[r2SCAN meta-GGA] a-Se₀.₇₅Ge₀.₁₆Sb₀.₀₉ (remark: a learned potential made the glass): DC dielectric constant = 10.9
[r2SCAN meta-GGA] a-Hf₀.₅Ti₀.₃₁Ta₀.₁₉O₂.₁ (remark: a learned potential made the glass): DC dielectric constant = 23.8
[r2SCAN meta-GGA] a-B₀.₅₉Si₀.₄₁O₁.₇₁ (remark: a learned potential made the glass): DC dielectric constant = 3.61
[r2SCAN meta-GGA] amorphous Si46Y25Al23B6 oxynitride with 30% N (remark: a learned potential made the glass): DC dielectric constant = 10.2
[r2SCAN meta-GGA] a-Ge₀.₄₄Al₀.₂₅Zr₀.₂Si₀.₁₁O₁.₈₈ (remark: a learned potential made the glass): DC dielectric constant = 9.73
[r2SCAN meta-GGA] amorphous aluminum silicon oxynitride (Al₀.₅Si₀.₅O₁.₅N₀.₁₆₇) (remark: a learned potential made the glass): DC dielectric constant = 6.10
[r2SCAN meta-GGA] amorphous La30B27Si23Al20 oxide (remark: a learned potential made the glass): DC dielectric constant = 11.5
[r2SCAN meta-GGA] amorphous silicon oxynitride (SiO₀.₅₂₈N₀.₉₈₁) (remark: a learned potential made the glass): DC dielectric constant = 6.71